Compound; Case; Functional; Remark; Result
α-cristobalite SiO2(101) at a single-silanol coverage of 4.9 groups/nm²; etch step (*NH)SiF(CH3)2 + H2O(g) → *NH2 + SiF(CH3)2(OH)(g) (H2O breaking the last Si-N back bond), simulation cell of 1.63 nm²; rev-vdW-DF2//r²SCAN+rVV10; r2SCAN+rVV10 missed its lab check on barriers; "activation energy from the adsorbed state 1.09 eV; ΔETS vs. isolated reactants 0.56 eV; backward barrier from the surface-bound products 1.24 eV"
Si(100)-(2×1), with one H on each dimer atom; "etch step (*Si)2SiI2 → the surface without it + SiI2(g) (SiI2 leaving; once the site has reacted with 1 HI), 1.18 nm² cell"; HSE06-D3(BJ)//r²SCAN+rVV10; "r2SCAN+rVV10 missed its lab check on barriers; no saddle was found"; energy barrier 3.68 eV
hydrogen-passivated silicon (110) surface outside the reaction site; reaction Cl* + H* → HCl(g) (recombinative desorption) at two top atoms that face each other across a trough (Si-Cl and Ge-H), A = 1.25 nm² per surface cell; HSE06-D3(BJ)//r²SCAN+rVV10; r2SCAN+rVV10 missed its lab check on barriers; "activation barrier 2.71 eV; backward barrier from the adsorbed products 0.09 eV; max(Ej − Ei) over all states i and later states j of the reaction path, including the desorbed state 2.87 eV"
Ge(111) capped by a monolayer of H, one on each topmost Ge; etch step I(g) → I (on the site's own Ge), with none of the surface's bonds parted (the first reaction of I• near the Ge-Ge back bond of (*Ge)3GeI), surface area of 1.25 nm² per cell; RPBE//r²SCAN+rVV10; "r2SCAN+rVV10 missed its lab check on barriers; a barrierless path may exist; a lower path may exist; another bond may react more easily; its electronic state is in doubt; semilocal DFT tends to lower or remove radicals' barriers; the saddle may be that of another motion"; activation energy from the adsorbed state 0.46 eV
β-Si3N4(0001) with 6.0 × 10¹⁴ NH2/cm² and 6.0 × 10¹⁴ NH/cm²; "etch step (*N)SnF3 + HF(g) + H2O(g) → *NH + H2O(g) + SnF4(g) (HF breaking the last Sn-N back bond, with H2O as the proton's relay; once the site has reacted with 2 HF; Sn in place of the reacting Si atom; the site also has a dative bond to *NH; the site also has a dative bond to *NH2), simulation cell of 1.50 nm²"; r²SCAN+rVV10; "this method missed its lab check on barriers; a higher saddle may lie on the way; a proton is already shared or passed in the adsorbed state; the saddle covers only part of the step"; activation energy from the adsorbed state 1.48 eV
clean GaAs(110) surface; "reaction PH3(g) → PH2* + H* (dissociative adsorption; PH2 goes to the In atom and H to the As atom) at two bonded surface atoms (bare In and bare As), A = 1.35 nm² per surface cell"; ωB97M-V//r²SCAN+rVV10; "r2SCAN+rVV10 missed its lab check on barriers; the adsorbed state is at another site"; activation energy from the adsorbed state 1.80 eV